When La3Y3P2As4 [C2] is calculated with r²SCAN-L (remark: doubtful: it includes the strain energy of another functional's geometry), the La₃PAs₂–Y₃PAs₂ mixing energy (Immm endmembers as reference) is 24.45 meV atom⁻¹.